| compound | symmetry | system | method | remark | result |
|---|---|---|---|---|---|
| Pb7 Se6 Te1 | #166 | - | HSE06 | - | lattice constant a 4.398 Å; lattice constant c 75.41 Å |
| Mg2 Se1 Te1(11-20) surface | #156 | slab thickness = 6.6 Å | r²SCAN | - | electron affinity 2.89 eV |
| As1 O12 Sb3 Sc4 | #160 | - | MACE-MPA-0+D3(BJ) (machine-learned potential) | - | formation energy -2.59 eV/atom |
| Cs1 K1 Na2 Te2 | #99 | neutral Ne interstitial, supercell size: 24 atoms, reference: pure elements | PBEsol | - | formation energy 0.29 eV |
| C8 Mo1 Nb2 Ta5 | #12 | substitutional Sc impurity at the Ta site (site 1 of 4), 1/10 substitution | r²SCAN+D3(BJ) | doubtful | substitution energy -1.12 eV |
| Sc2CoSi2 | C2/m | (010) surface, 7.8 Å film | PBEsol | - | surface energy 2.20 J/m2 |
| Au1 Cu1 F6(110) surface | #14 | slab thickness = 8.6 Å | PBEsol | - | mean distance to the nearest neighbour 1.891 Å; distance between the film's outermost nuclei 8.925 Å; shortest distance between two atoms 1.740 Å |
| F6 Ni1 Pd1(11-20) surface | #148 | slab thickness = 7.4 Å | PBEsol+U | - | electron affinity 7.41 eV |
| MgNi2Al | Fm-3m | neutral Ni-on-Al antisite, 32-atom cell | LDA | - | density of states within about 0.4 eV of the Fermi level 0.593 states/eV per atom |
| Al1 Ga1 Mg6 | #123 | neutral Ga on the Al site, supercell size: 64 atoms, reference: pure elements | vdW-DF-cx | doubtful: it includes the strain energy of another functional's geometry | formation energy -0.35 eV |
| Br1 Cs2 F2 I3 | #107 | - | HISS | - | computed band gap 3.13 eV |
| Al1 Ga1 In2 N5 Sc1 | #8 | - | r²SCAN | - | computed band gap 1.73 eV |
| In1 P1 Rb1 | #12 | neutral F interstitial, supercell size: 36 atoms, reference: pure elements | SCAN+rVV10 | doubtful: it includes the strain energy of another functional's geometry | formation energy -3.68 eV |
| B2 C1 Lu1(100) surface | #55 | slab thickness = 13.3 Å | HSE06 | - | density of states within about 0.2 eV of the Fermi level 0.145 states/eV per atom |
| La1 S2 Y1(11-20) surface | #166 | slab thickness = 7.9 Å | MS-PBEl | - | density of states within about 0.2 eV of the Fermi level 0.560 states/eV per atom |
| Al4 La2 Mg1 Zn3 | #115 | neutral Mg on the Al site (site 2 of 3), supercell size: 30 atoms, reference: pure elements | r²SCAN | - | formation energy 0.45 eV |